| Compound | Symmetry | System | Functional | Remark | E_form [eV atom⁻¹] | observed |
|---|---|---|---|---|---|---|
| Cd1 Mg6 Se2 Te5 | R3m, #160 | - | DFT (LDA) | - | -0.83 | - |
| Ga1 In1 S2 | R3m, #160 | - | PBE+D3(BJ) | - | -0.62 | - |
| O9 Pb3 Sn1 Ti2 | Cm, #8 | - | DFT-PBEsol | - | -2.06 | - |
| Hg1 Na3 | I4/mmm, #139 | - | PET-OMat-S (machine-learned potential) | - | -0.16 | Hg1 Na3 (phase not stated): formation enthalpy -11 kcal/mol, or -0.119 eV/atom (298 K) |
| Sn2CSiO8 | Cmmm | - | SevenNet-0 (machine-learned potential) | - | -1.32 | - |
| Ca1 O12 Sn2 Sr1 Ti4 | I4/mmm, #139 | - | DFT-PBEsol | doubtful: it includes the strain energy of another functional's geometry | -2.96 | - |
| Cu1 Nb1 | P63/mmc, #194 | - | DFT-PBE | - | 0.58 | - |
| Si1 Ta1 | Cmmm, #65 | - | LAK | doubtful: it includes the strain energy of another functional's geometry | -0.13 | - |
| Fe3 La1 Si2 | P6/mmm, #191 | ferromagnetic | DFT-PBE | - | -0.42 | - |
| hexagonal Ni2In | P63/mmc | - | MS2 | doubtful: it includes the strain energy of another functional's geometry | 0.01 | - |
| O6 Pb2 Ru1 Zr1 | Pmm2, #25 | - | DFT (r2SCAN) | doubtful: it includes the strain energy of another functional's geometry | -1.94 | - |
| N1 W2 | I41/amd, #141 | - | SCAN | doubtful: it includes the strain energy of another functional's geometry | -0.05 | N1 W2 (face-centred cubic, Fm-3m): formation enthalpy -17.2 kcal/mol, or -0.249 eV/atom |
| Cs2 Nb1 O6 Ta1 | Pmm2, #25 | - | SCAN | doubtful: it includes the strain energy of another functional's geometry | -2.79 | - |
| Hf1 O4 Ta1 | Cmmm, #65 | - | MACE-MPA-0 (machine-learned potential) | - | -3.19 | - |
| Zr4C3N | Pm-3m | - | PET-OMat-S (machine-learned potential) | - | -1.19 | - |
| TaPtSi4 | Amm2 | - | DFT (r2SCAN) | doubtful: it includes the strain energy of another functional's geometry | -0.05 | - |
| Cd1 Ga2 Pb2 | Cmmm, #65 | - | DFT (LDA) | doubtful: it includes the strain energy of another functional's geometry | 0.19 | - |
| LaAgTi2O6 | P4/mmm | - | DFT-PBE | - | -2.74 | - |
| Al1 Ga1 Se3 | R-3, #148 | - | DFT-PBE | - | -0.59 | - |
| Ni1 Pt1 V1 | Imm2, #44 | - | DFT-PBEsol | - | -0.46 | - |
| Pb2 Se2 Sn1 Te1 | Immm, #71 | - | DFT-PBEsol | - | -0.43 | - |
| Ga2AsSb | Pmm2 | - | PBE+D3 | doubtful: it includes the strain energy of another functional's geometry | -0.23 | - |
| Ga2 Te5 | I4/m, #87 | - | PET-OMat-S (machine-learned potential) | - | -0.25 | - |
| Se4 Sn1 Ta1 | P2/m, #10 | - | r2SCAN+D3(BJ) | - | -0.64 | - |